Simulation summary

r2SCAN+rVV10 gives monoclinic SnBrCl in Cm a net spin moment of 0.00 μ_B/atom. r2SCAN+U gives monoclinic Sr2MnCrO6 in Cm a net spin moment of 0.00 μ_B/atom. r2SCAN+rVV10 gives trigonal Sb3C16F9 in P3 a net spin moment of 0.00 μ_B/atom. r2SCAN predicts that hexagonal LuMgNi2P2 in P63/mmc has a net spin moment of 0.00 μ_B/atom. r2SCAN+rVV10 gives orthorhombic CePO in Cmce a net spin moment of 0.00 μ_B/atom. r2SCAN+rVV10 predicts that tetragonal RbTlTe2 in I4/mcm has a net spin moment of 0.00 μ_B/atom. r2SCAN+rVV10 gives orthorhombic CsOsWO6 in Imma a net spin moment of 0.00 μ_B/atom. r2SCAN+rVV10 predicts that trigonal SiAs2 in P-3m1 has a net spin moment of 0.00 μ_B/atom. r2SCAN+D4 gives Pt5Te2Cl8 in C2/m a net spin moment of 0.00 μ_B/atom. r2SCAN+rVV10 gives monoclinic RbY2SbS5 in P21/c a net spin moment of 0.00 μ_B/atom. r2SCAN gives LiTbNiSb2 in P4/nmm (remark: 4f moments left out) a net spin moment of 0.00 μ_B/atom. r2SCAN gives tetragonal TlBa2La2Cu2O9 in I4/mmm a net spin moment of 0.00 μ_B/atom. PBE predicts that Bi2Te3 in Fddd has a net spin moment of 0.00 μ_B/atom. r2SCAN+rVV10 predicts that cubic ZrNCl in P213 has a net spin moment of 0.00 μ_B/atom. r2SCAN predicts that tetragonal CaLaAu2Pb2 in P-4m2 has a net spin moment of 0.00 μ_B/atom. r2SCAN gives monoclinic LiCu3S2 in P21 a net spin moment of 0.00 μ_B/atom.